Computed values

We ran DFT (r2SCAN) on TiS (space group P63/mmc) and found that its phonon-limited resistivity along the c axis at room temperature is 46.84 μΩ-cm, its dimensionless electron–phonon coupling λ_el-ph is 0.576 and its 300 K electron mean free path is 3.411 nm.
We ran DFT (PBEsol) on Al8P4As3Sb (space group P3m1) and found that its E_f is -0.4 eV/atom.
We ran DFT (LDA) on Li2ZnSnS4 (space group I-42m) (remark: without LO-TO splitting) and found that its highest optical phonon frequency at Γ is 410 cm-1.
We ran DFT (r2SCAN) on rhombohedral perovskite LaAlO3 (uniaxial strain ∥ [0001]: -0.8%) and found that its strain energy is 0.869 meV per atom and its axial stress under uniaxial loading (tensile positive) is -3.196 GPa.